Simulation summary

At the DFT (PBE) level, BaMoP2O8 (#12) shows a magnetic moment of 0.17 μB/atom.
At the DFT (PBE) level, Al2SbAs (#115) shows an elastic stiffness constant C13 of 41.35 GPa, an elastic stiffness constant C33 of 88.11 GPa and an elastic stiffness constant C44 of 42.08 GPa.